Ba2As6O11 (#1) was studied in DFT-r2SCAN (remark: signs depend on the cell's orientation), where its electro-optic coefficient r21 equals -0.34 pm/V, its electro-optic coefficient r53 equals -0.25 pm/V, its electro-optic coefficient r41 equals 0.07 pm/V, its electro-optic coefficient r52 equals -0.03 pm/V, its electro-optic coefficient r31 equals 0.01 pm/V and its electro-optic coefficient r51 equals 0.01 pm/V.